Calculated properties

Task: estimate the r2SCAN on r2SCAN+rVV10 geometries result for reacted MoF6 (split into F5MoO (with O from the slab, on Ga) and F (on Ga)) on hydroxylated (010) face of beta-Ga2O3 bearing 5.8 terminal and 5.8 bridging OH groups per square nanometer (adsorbate coverage of 0.73 per nm²) (remark: other products may be lower).
Answer: vacuum level (VL) shift due to the adsorbate, referenced to the adsorbate-free surface 0.98 eV

Q: What does HSE06-D3(BJ)//r2SCAN+rVV10 give for the reaction O-H* + (O)2TiCl2* → (O)3TiCl* + HCl (later ligand exchange; following O-H* + TiCl4 → O-TiCl3* + HCl and then O-H* + O-TiCl3* → (O)2TiCl2* + HCl; the grafted Ti is bonded to two O and one OH of the surface) on OH-terminated α-Al2O3(0001) with a bridging-OH coverage of 15.3 per nm² (surface supercell of 1.37 nm²) (remark: r2SCAN+rVV10 missed its lab check on barriers; a higher saddle may lie on the way; a lower path may exist; the products lie above the transition state; the saddle covers only part of the step)?
A: The barrier height is 0.44 eV and the energetic span of the reaction path, desorption included (largest rise from any state to a later one) is 1.09 eV.

Q: What does HSE06 give for Mn at the Zr position (MnZr) in m-ZrO2 (charge -1, spin 2, about C1 symmetry, nucleus: Mn with 6 O at 1.89 to 2.28 Å, part of the defect and with the most spin) (remark: not checked against measurements)?
A: The ⁵⁵Mn quadrupole coupling constant CQ is -46.8 MHz and the EFG asymmetry (Vxx − Vyy)/Vzz is 0.21.

Q: What does r2SCAN on HSE06 geometries give for Zr on Ga's site in zinc-blende GaP (F-43m) (charge -1, spin 1, about Td symmetry, nucleus: Zr with 4 P at 2.51 to 2.52 Å, part of the defect and with the most spin) (remark: hardly checked against measurements for such a metal; the orbital term is left out, and may be large; the isotropic part lacks core polarization; in a test radical the isotropic part was over 25% off the all-electron value)?
A: The b(⁹¹Zr) (axial hf coupling, A∥ = a + 2b) is 0.00 MHz.

Task: estimate the r²SCAN result for an O atom (bonded to 2 Ga and 1 Zn; 2.20 Å from the defect) at an O vacancy (charge 0; the missing O was bonded to 2 Ga and 1 Zn; nearest metals Ga at 1.6 Å, Zn at 1.8 Å, Ga at 2.3 Å, Ga at 2.5 Å and Zn at 3.4 Å) in amorphous Ga-Zn-O with Ga:Zn = 2:1 (remark: not checked against measurements; a learned potential made the glass; with the core hole its sign may differ).
Answer: initial-state O 1s core-level shift (CLS) from the mean O binding energy in the defect-free film 0.03 eV and O 1s binding energy shift in the initial-state approximation, relative to the same atom without the defect 0.65 eV

Q: What does PBEsol on HSE06 geometries give for Si at the La position (SiLa) in hexagonal La2O3 (#164) (charge 0, spin 1/2, about Cs symmetry, nucleus: La with 7 O at 2.33 to 2.76 Å, 3.86 Å from the atom with the most spin, mean of 2 alike) (remark: hardly checked against measurements for such a metal; this charge is never the stable one; probably depends on the cell's size; the orbital term is left out, and may be large; the isotropic part lacks core polarization)?
A: The isotropic HFCC for lanthanum-139 is 24.8 MHz and the lanthanum-139 axial hyperfine parameter b (with A∥ = a + 2b) is -0.38 MHz.

Task: estimate the HSE06 on r2SCAN geometries result for an O atom (bonded to 1 In, 1 Ga and 2 Zn; 3.87 Å from the defect) at interstitial H (charge -1; as a hydroxyl; nearest metals Zn at 2.4 Å, Ga at 2.4 Å, In at 2.6 Å, In at 2.8 Å and Zn at 3.0 Å) in a-In–Ga–Zn–O with cation ratio In:Ga:Zn = 2:1:3 (remark: such values missed their lab check; a learned potential made the glass; metals trap two of the electrons, and in HSE06 such forms are almost never as stable as charge +1).
Answer: ¹⁷O NMR quadrupolar coupling parameter C_Q -2.18 MHz

Task: estimate the rev-vdW-DF2 result for PF3-precovered Rh(111) (1.9 PF3 per nm²) with adsorbed RhH(PF3)4 (A = 1.57 nm²).
Answer: nearest-neighbor distance from adsorbate Rh to surface Rh 2.85 angstrom, closest P(ads)–Rh(surf) contact 2.25 angstrom, closest F(ads)–Rh(surf) contact 2.37 angstrom, closest H(ads)–Rh(surf) contact 1.78 angstrom, longest Rh–P bond in the adsorbed species 2.45 angstrom and longest F–P bond in the adsorbed species 1.68 angstrom

Q: What does ωB97X-D3(BJ) give for the gas-phase insertion pathway from RhH(CO)4 + SiHCl to Rh(SiH2Cl)(CO)4?
A: The interatomic distance of the former Rh–H bond in the product is 3.24 angstrom, the MBO of the broken Rh–H bond in the product is 0.00, the Rh-Si distance in the product (new bond) is 2.37 angstrom, the Mayer bond order (MBO) of the newly formed Rh–Si bond in the product is 0.81, the Si-H distance in the product (new bond) is 1.48 angstrom and the Mayer bond order (MBO) of the newly formed Si–H bond in the product is 0.94.

Task: estimate the optB86b-vdW on r2SCAN geometries result for Fe at the C position (Fe_C) in V2AlC (#194) (remark: not checked against measurements).
Answer: solution energy of Fe relative to bulk Fe and diamond 4.45 eV

Task: estimate the LAK on r2SCAN geometries result for an O atom (bonded to 1 In and 2 Ga; 3.68 Å from the defect) at an O vacancy (charge 0; the missing O was bonded to 3 Ga; nearest metals Ga at 1.5 Å, Ga at 2.0 Å, Ga at 2.1 Å, In at 3.5 Å and Ga at 3.7 Å) in amorphous In-Ga oxide (In:Ga = 1:5) (remark: such values missed their lab check; a learned potential made the glass).
Answer: ¹⁷O NMR quadrupolar coupling parameter C_Q 4.97 MHz

Task: estimate the G0W0@ωB97X-D3(BJ)//ωB97X-D3(BJ) result for gaseous TaF5(SMe2) (name: (dimethyl sulfide)pentafluorotantalum) (remark: not checked against measurements).
Answer: IE of occupied level 7, numbered from the top with degenerate levels merged 15.5 eV, IE of occupied level 8, numbered from the top with degenerate levels merged 15.8 eV, IE of occupied level 9, numbered from the top with degenerate levels merged 16.3 eV, IE of occupied level 10, numbered from the top with degenerate levels merged 16.7 eV, IE of occupied level 11, numbered from the top with degenerate levels merged 17.1 eV and IE of occupied level 12, numbered from the top with degenerate levels merged 17.3 eV

Task: estimate the HSE06 result for a substitutional Cl impurity (ClSi) in Si (charge 0, spin 1/2, about C1 symmetry, nucleus: Si with 3 Si at 2.31 Å, 4.35 Å from the atom with the most spin) (remark: may be spin-contaminated; rough, as it's sensitive to the k-mesh; the isotropic part lacks core polarization).
Answer: weakest principal silicon-29 hyperfine coupling 66.3 MHz, ²⁹Si principal hyperfine coupling constant (intermediate in magnitude) 67.0 MHz and largest-magnitude principal value of the ²⁹Si hyperfine tensor 200 MHz

Q: What does RPBE//rev-vdW-DF2 give for N(CH3)2-precovered (3.9 nm⁻²), Si-terminated NbSi2(10-12) with adsorbed SiH4 (A = 1.53 nm²) (remark: the same calculation in rev-vdW-DF2 missed its lab check on clean surfaces; the layer rearranges into a higher form than its reference, and a lower one may exist; it may split as it lands; an adsorbed state may be short-lived)?
A: The ΔΔE_ads vs. clean surface (positive = weaker binding) is 0.84 eV.

Q: What does r²SCAN give for a defect pair of vanadium at the Si position and a C interstitial in 4H-SiC (4H polytype, charge +3, on the Si site with 4 C at 1.88 to 1.89 Å, atom: C with 2 C at 1.41 Å and 1 V at 1.85 Å, part of the defect)?
A: The ground-state partial charge on carbon from Bader analysis is -0.49 e.

Q: What does PBEsol on HSE06 geometries give for the F–Nb complex (FO–NbHf) in baddeleyite-type HfO2 (charge 0, spin 1, on the O site with 3 Hf at a mean 2.08 Å, about C1 symmetry, nucleus: F with 2 Hf at 2.12 to 2.23 Å and 1 Nb at 2.22 Å, part of the defect, 2.22 Å from the atom with the most spin) (remark: in a test radical the isotropic part was over 25% off the all-electron value)?
A: The ¹⁹F isotropic hyperfine interaction A_iso is -5.34 MHz and the anisotropic ¹⁹F hyperfine constant b (A∥ = a + 2b) is 11.5 MHz.